Simulation summary

compound; space group; case; method; remark; minimum incident H ion energy to transfer the threshold displacement energy (any surviving defect) [eV]; minimum incident He ion energy to transfer the threshold displacement energy (any surviving defect) [eV]; minimum incident B ion energy to transfer the threshold displacement energy (any surviving defect) [eV]; minimum incident F ion energy to transfer the threshold displacement energy (any surviving defect) [eV]; minimum incident Ar ion energy to transfer the threshold displacement energy (any surviving defect) [eV]; minimum incident As ion energy to transfer the threshold displacement energy (any surviving defect) [eV]
SiC; P63mc; recoiling C atom, 4H polytype, PKA on one of the inequivalent sites with 4 Si nearest neighbors, 192-atom supercell at 0 K, recoil away from a bonded neighbor about 3° off that bond axis, 68° from the closest bond direction, 112° from the c axis, impact parameter 1.6 Å with the Si atom 3.2 Å ahead; r²SCAN molecular dynamics; "not checked against measurements; from the kinematics of one head-on collision with a free atom"; 75.6; 28.8; 21.7; 22.8; 30.4; 45.3